Simulation summary

Crystal	Space group	Method	Remark	Energy of formation [eV per atom]
Cd₄Zn₂MgO₇	#44	TM	doubtful: it includes the strain energy of another functional's geometry	-1.35
Pt₂B	#58	AM05	doubtful: it includes the strain energy of another functional's geometry	-0.25
ordered Pb₂HgS₁.₅Se₁.₅	#12	hybrid DFT (HSE06)	-	-0.39
Sn₃S₂Se₄	#8	PET-OMat-S+D3(BJ) (machine-learned potential)	-	-0.43
GaAgSO₅	#15	DFT (r2SCAN)	-	-1.37
CuNi₂Hf	#139	MACE-MPA-0 (machine-learned potential)	-	-0.37
chalcopyrite InLiSe₂	#122	r²SCAN+D3(BJ)-ATM	-	-1.05
AuCu₂AsSe₄	#121	TM	-	0.05
Ca2Zr2PbGeO10	P1	DFT-LDA	-	-2.83
Sc₂H₂IBr₃	#156	PET-MAD-S 1.6+D3(BJ) (machine-learned potential)	-	-1.61
Zr₂Ta₃Sc	#189	PET-OMat-S (machine-learned potential)	-	0.21
LiNiBr4	I-4	hybrid DFT (HSE06)	not the ground state	-0.91
Ti2Te	I4/mmm	DFT (PBEsol)	-	-0.49
Cd2Zn3S3Se2	Imm2	r²SCAN+D3(BJ)-ATM	-	-0.87
RbMg4P2Bi	P4/mmm	r²SCAN+D3(BJ)	-	-0.61
In₂Cu	#225	DFT-LDA	-	-0.06
CoRu₂W	#123	DFT (PBEsol)	-	-0.04
beta-MgAgSb	P4/nmm	r²SCAN+rVV10	doubtful: it includes the strain energy of another functional's geometry	-0.23
Ge₅Sn	#4	optB88-vdW	doubtful: it includes the strain energy of another functional's geometry	0.15
A15 AuNb₃	-	DFT (PBEsol)	-	-0.13
Al₄YMg	#71	r²SCAN+rVV10	doubtful: it includes the strain energy of another functional's geometry	-0.29
RhPt3	Pmmm	r²SCAN+D3(BJ)-ATM	-	-0.01
Ru₂LaB₂	#139	r²SCAN+SOC	-	-0.53
WZr₃Si₂	#42	DFT (r2SCAN)	-	-0.63
MnTa₃S₈	#166	rVV10	-	-1.01
GaTi₂Hf	#123	TM	-	-0.32
ZnLiPO₄	#82	DFT (PBEsol)	-	-2.20
CuLi₄NBrCl	#44	SCAN+rVV10	-	-1.20
SrZrSi2O7	Cmcm	vdW-DF-cx	doubtful: it includes the strain energy of another functional's geometry	-3.18
Ba2AuO2Br	R-3m	RPA@r²SCAN	-	-2.22
Ni₄ScMg	#216	vdW-DF2	doubtful: it includes the strain energy of another functional's geometry	-0.42
GaNaGeSeS₃	#1	r²SCAN+D3(BJ)-ATM	doubtful: it includes the strain energy of another functional's geometry	-0.84